DFT results

ordered CdSe0.25Te0.75 (Pc, No. 7), neutral missing Te atom (site 2 of 3), 32-atom cell, chemical potentials of the pure elements by DFT (PBEsol) => energy of formation 2.42 eV
Zn4AgCa (F-43m, No. 216), neutral Ca-on-Ag antisite defect, 24-atom cell, chemical potentials of the pure elements by DFT (PBEsol) (remark: doubtful) => energy of formation -0.35 eV
Ru5MoW2Ta2 (P2/m, No. 10), neutral missing Ta atom, 30-atom cell, chemical potentials of the pure elements by DFT (PBEsol) => energy of formation 1.87 eV
AlCoAg2F7 weberite, neutral missing Ag atom (4-fold site), 44-atom cell, chemical potentials of the pure elements by r2SCAN meta-GGA => energy of formation 0.18 eV
Ir2RuY4 (R-3m, No. 166), neutral Y-on-Ru antisite defect, 28-atom cell, chemical potentials of the pure elements by vdW-DF (remark: doubtful: it includes the strain energy of another functional's geometry) => energy of formation 2.58 eV
CaIn2SnO6 (R3), neutral H interstitial, 30-atom cell, from the pure elements by HSE06 hybrid DFT (remark: doubtful: it includes the strain energy of another functional's geometry) => energy of formation 1.25 eV
NaK2SbO4 (I-4, No. 82), neutral missing Sb atom, 32-atom cell, chemical potentials of the pure elements by r²SCAN+D3(BJ) => energy of formation 11.70 eV
Pt2RhY (P4/mmm, No. 123), neutral Pt-on-Y antisite defect, 32-atom cell, chemical potentials of the pure elements by DFT (PBEsol) => energy of formation 3.56 eV
PdCa3Ba (Pm-3m, No. 221), neutral missing Ca atom, 35-atom cell, chemical potentials of the pure elements by PET-OMat-S (machine-learned potential) => energy of formation 1.13 eV
RbNaPtF6 (P312), neutral Na interstitial, 27-atom cell, from the pure elements by DFT (PBEsol) => energy of formation -1.59 eV
Al6InScN8 (P3m1, No. 156), neutral missing N atom (site 6 of 8), 64-atom cell, chemical potentials of the pure elements by r2SCAN meta-GGA => energy of formation 5.74 eV
ZnPd7As2Te2 (I4/mmm, No. 139), neutral missing Pd atom (6-fold site), 24-atom cell, chemical potentials of the pure elements by MS-B86bl (remark: doubtful: it includes the strain energy of another functional's geometry) => energy of formation 1.88 eV
RhTiBaP2 (I-4m2, No. 119), neutral missing Ti atom, 25-atom cell, chemical potentials of the pure elements by PET-OMAD-S (machine-learned potential) => energy of formation 2.54 eV
MgPt2Si2 (C2/m), neutral Pt vacancy, 30-atom cell, from the pure elements by r²SCAN+SOC (remark: doubtful: it includes the strain energy of another functional's geometry) => energy of formation 2.44 eV
Al2InSc2N5 (Imm2, No. 44), neutral Sc-on-Al antisite defect (site 1 of 2), 50-atom cell, chemical potentials of the pure elements by BLYP (remark: doubtful: it includes the strain energy of another functional's geometry) => energy of formation -1.02 eV
WTa4Te10 (Cm, No. 8), neutral missing Ta atom (site 4 of 4), 45-atom cell, chemical potentials of the pure elements by mBEEF (remark: doubtful: it includes the strain energy of another functional's geometry) => energy of formation 2.78 eV
Pd6SnSb2 (P-62m), neutral Sb-on-Pd antisite (12-fold site), 27-atom cell, from the pure elements by SevenNet-l3i5 (machine-learned potential) => energy of formation 1.91 eV
In2PdZr (P4/mmm, No. 123), neutral In self-interstitial, 32-atom cell, chemical potentials of the pure elements by SCAN+rVV10 (remark: doubtful: it includes the strain energy of another functional's geometry) => energy of formation 4.10 eV
Sn2TaS2Se4 (P3m1, No. 156), neutral Se-on-S antisite defect (next to 3 Sn), 36-atom cell, chemical potentials of the pure elements by r²SCAN+D3(BJ) => energy of formation 0.25 eV
Au2AgCsSe2 (C2/m, No. 12), neutral Au-on-Ag antisite defect, 36-atom cell, chemical potentials of the pure elements by HSE06 hybrid DFT (remark: doubtful: it includes the strain energy of another functional's geometry) => energy of formation 0.13 eV
ScHfAl4 (F-43m), neutral Hf vacancy, 48-atom cell, from the pure elements by r2SCAN meta-GGA => energy of formation 2.56 eV
Sn4AlAg3Sr2 (P-4m2, No. 115), neutral Al-on-Sn antisite defect (site 3 of 3), 30-atom cell, chemical potentials of the pure elements by r²SCAN+rVV10+SOC (remark: doubtful: it includes the strain energy of another functional's geometry) => energy of formation 0.48 eV
SrPd2Ga3 (P6/mmm), neutral Sr vacancy, 36-atom cell, from the pure elements by HSE06 hybrid DFT (remark: doubtful: it includes the strain energy of another functional's geometry) => energy of formation 3.19 eV
Al2CuCo (Fm-3m, No. 225), neutral Al-on-Co antisite defect, 32-atom cell, chemical potentials of the pure elements by BEEF-vdW (remark: doubtful: it includes the strain energy of another functional's geometry) => energy of formation 1.76 eV